Simulation summary

Calculations on RuAl (CsCl prototype) with Al replaced by Ru at the Σ5 [001](210) STGB (solute coverage of 2.51 nm⁻²) with r2SCAN + Landauer transport (remark: this method missed its lab check on pure metals' clean boundaries; the functionals differ on the solute's moment; may not be converged) yield a specific resistance of one spin channel alone (spin up) of 4.27 fΩ m² and a specific resistance of one spin channel alone (spin down) of 4.15 fΩ m².

With r2SCAN + Landauer transport, we obtain for Co at the Σ3(112)[1-10] symmetric tilt GB in fcc Rh (taking the place of rhodium atoms, 5.65 solute atoms per square nanometre) (remark: this method missed its lab check on pure metals' clean boundaries; the functionals differ widely on the added resistance; what a magnetic solute adds depends strongly on the functional; may not be converged) a specific resistance of one spin channel alone (spin up) of 0.922 fΩ m² and a specific resistance of one spin channel alone (spin down) of 1.00 fΩ m².